{"compound": "tetragonal TiSrO3", "space_group": "I4/mcm", "system": "Ru_Ti, charge +2, spin 1, about C1 symmetry, nucleus: O with 1 Ru at 1.87 Å, 1 Ti at 2.12 Å and 3 Sr at 2.71 to 2.81 Å, 1.87 Å from the atom with the most spin", "method": "PBEsol on HSE06 geometries", "remark": "some of the distortion may be the host's own; the sign means little, as η is near 1", "quadrupole coupling eQVzz/h of ¹⁷O [MHz]": 2.55}
{"compound": "MgO", "space_group": "Fm-3m", "system": "Al on Mg's site next to N on O's site, charge +1, spin 1/2, about C2v symmetry, nucleus: O with 6 Mg at 2.10 to 2.14 Å, 2.93 Å from the atom with the most spin, mean of 2 alike", "method": "r²SCAN on HSE06 geometries", "quadrupole coupling eQVzz/h of ¹⁷O [MHz]": -0.90, "net spin on the atom (in its Voronoi cell) [electrons]": 0.050}
{"compound": "beta-Ga2O3", "space_group": "C2/m", "system": "interstitial C, charge +1, spin 1/2, about C1 symmetry, nucleus: O with 1 C at 1.34 Å and 2 Ga at 1.93 to 2.05 Å, 1.34 Å from the atom with the most spin", "method": "r²SCAN on HSE06 geometries", "remark": "this charge is never the stable one; the sign means little, as η is near 1", "quadrupole coupling eQVzz/h of ¹⁷O [MHz]": 7.12}
{"compound": "monoclinic ZrO2", "space_group": "P21/c", "system": "Pd on Zr's site, charge -3, spin 1/2, about C1 symmetry, nucleus: O with 2 Zr at 1.96 to 2.05 Å and 1 Pd at 2.16 Å, 2.16 Å from the atom with the most spin", "method": "r²SCAN on HSE06 geometries", "quadrupole coupling eQVzz/h of ¹⁷O [MHz]": -1.31, "net spin on the atom (in its Voronoi cell) [electrons]": 0.056}
{"compound": "rutile TiO2", "space_group": "P42/mnm", "system": "Co_Ti, charge +1, spin 1, about C1 symmetry, nucleus: O with 3 Ti at 1.90 to 2.02 Å, 2.83 Å from the atom with the most spin", "method": "PBEsol on HSE06 geometries", "remark": "this charge is never the stable one; the sign means little, as η is near 1", "quadrupole coupling eQVzz/h of ¹⁷O [MHz]": 1.02}
{"compound": "monoclinic HfO2", "space_group": "P21/c", "system": "Sc on Hf's site next to W on Hf's site, charge 0, spin 1/2, about C1 symmetry, nucleus: O with 1 W at 1.92 Å and 2 Hf at 2.15 to 2.18 Å, 1.92 Å from the atom with the most spin", "method": "hybrid DFT (HSE06)", "remark": "the sign means little, as η is near 1", "quadrupole coupling eQVzz/h of ¹⁷O [MHz]": -2.52, "field-gradient asymmetry η": 0.95}
{"compound": "zincite (ZnO)", "system": "(Na_Zn + Li_Zn) complex, charge -1, spin 1/2, about C1 symmetry, nucleus: O with 2 Zn at 1.99 to 2.01 Å, 1 Li at 2.04 Å and 1 Na at 2.28 Å, with the most spin", "method": "r²SCAN on HSE06 geometries", "quadrupole coupling eQVzz/h of ¹⁷O [MHz]": -7.28, "net spin on the atom (in its Voronoi cell) [electrons]": 0.531}
{"compound": "bixbyite In2O3", "system": "(F_i + Ga_In) complex, charge 0, spin 1/2, on the In site with 6 O at a mean 2.18 Å, about C1 symmetry, nucleus: O with 1 Ga at 2.12 Å and 3 In at 2.16 to 2.21 Å, 2.49 Å from the atom with the most spin", "method": "r²SCAN on HSE06 geometries", "quadrupole coupling eQVzz/h of ¹⁷O [MHz]": -1.05, "net spin on the atom (in its Voronoi cell) [electrons]": 0.130}
{"compound": "HfSiO4", "space_group": "I41/amd", "system": "Al on Si's site next to B on Si's site, charge -1, spin 1/2, about Cs symmetry, nucleus: O with 1 Al at 1.73 Å and 2 Hf at 2.04 to 2.15 Å, 2.77 Å from the atom with the most spin, mean of 2 alike", "method": "DD-PBE0 on HSE06 geometries", "remark": "the sign means little, as η is near 1", "quadrupole coupling eQVzz/h of ¹⁷O [MHz]": 1.17}
{"compound": "ordered Hf0.5Zr0.5O2", "space_group": "Pc", "system": "(W_Hf + F_O) complex, polar orthorhombic phase, Hf and Zr in alternate (001) planes, charge -1, spin 1, on the O site with 2 Hf and 1 Zr at a mean 2.11 Å, about C1 symmetry, nucleus: O with 2 Zr at 1.99 to 2.10 Å and 1 W at 2.06 Å, 2.06 Å from the atom with the most spin", "method": "DD-PBE0 on HSE06 geometries", "remark": "the sign means little, as η is near 1", "quadrupole coupling eQVzz/h of ¹⁷O [MHz]": -1.77}
{"compound": "low quartz (SiO2)", "system": "(K_i + Mg_Si) complex, charge 0, spin 1/2, about C1 symmetry, nucleus: O with 1 Si at 1.63 Å and 1 Mg at 1.88 Å, with the most spin", "method": "r²SCAN on HSE06 geometries", "remark": "HSE06, which gave the structure, may spread the hole too far", "quadrupole coupling eQVzz/h of ¹⁷O [MHz]": -8.38, "net spin on the atom (in its Voronoi cell) [electrons]": 0.551}
{"compound": "α-Al2O3", "system": "(Mg_Al + F_O) complex, charge +1, spin 1/2, about C1 symmetry, nucleus: O with 3 Al at 1.88 to 2.08 Å and 1 Mg at 2.22 Å, with the most spin", "method": "r²SCAN on HSE06 geometries", "remark": "HSE06, which gave the structure, may spread the hole too far", "quadrupole coupling eQVzz/h of ¹⁷O [MHz]": -8.95, "net spin on the atom (in its Voronoi cell) [electrons]": 0.560}